Within RPBE//r2SCAN+rVV10, 1,2-ethanedithiol adsorbed on clean TiN(100) surface (1.16 nm² supercell) (remark: not checked against measurements; its electronic state is in doubt) is found to have a molecular adsorption energy (negative if bound) of 0.04 eV.